DFT results

| compound | space group | case | method | remark | ΔHf [eV atom⁻¹] |
|---|---|---|---|---|---|
| ScLa2InO6 | R3 | - | BLYP | doubtful: it includes the strain energy of another functional's geometry | -3.08 |
| Bi3SbTe6 | - | nanosheet | MACE-MPA-0+D3(BJ) (machine-learned potential) | - | -0.13 |
| AuInSn | Amm2, orthorhombic | - | DFT-r2SCAN | - | -0.19 |
| Ti3CoPd2Ge3 | Amm2 | - | PET-OMat-S (machine-learned potential) | - | -0.64 |
| Cd2O4S2TiZr | I4mm, tetragonal | - | DFT-r2SCAN | doubtful: it includes the strain energy of another functional's geometry | -2.12 |
| HfTi3O8 | P2/c | P2/c order with 25% unlike pairs | SevenNet-0+D3(BJ) (machine-learned potential) | - | -3.21 |
| AlGa2In3Sb6 | C222, orthorhombic | - | DFT-PBEsol | - | -0.09 |
| HfO6Sr2Ti | P4/m, tetragonal | - | MACE-MPA-0+D3(BJ) (machine-learned potential) | - | -3.50 |